Simulation summary

HSE gives a niobium atom occupying a silicon lattice site in zinc blende SiGe (ordered-alloy host, q=-1, S=1, approximate Td point symmetry) an integrated spin density summed over all Ge sites of 0.21 electrons, an integrated spin density summed over all Nb sites of 1.61 electrons and an integrated spin density summed over all Si sites of 0.18 electrons.